Q: What does PBE give for the Hᵢ× defect in Cr₂LiNaO₄ (space group #2) (32-atom cell, from the pure elements)?
A: The E_form is 2.3 eV.

Q: What does MACE-MPA-0 (machine-learned potential) give for the V_Al× defect (site 2 of 2) in Al₂Ga₂InN₅ (space group #8) (30-atom cell, from the pure elements)?
A: The E_form is 8.6 eV.

Q: What does PBE give for a neutral Si vacancy (site 1 of 2) in YSi2TaO8 (space group I-4m2) (36-atom cell, from the pure elements) (remark: doubtful: it includes the strain energy of another functional's geometry)?
A: The E_form is 10.4 eV.

Task: estimate the r²SCAN result for the As_P× defect in Ni₂PAs (space group #12) (32-atom cell, from the pure elements) (remark: doubtful: it includes the strain energy of another functional's geometry).
Answer: E_form 0.4 eV